Simulation summary

With rVV10, we obtain for MgRuSn4 (I4/mcm) a DOS within ~0.4 eV of E_F of 0.239 states/eV per atom.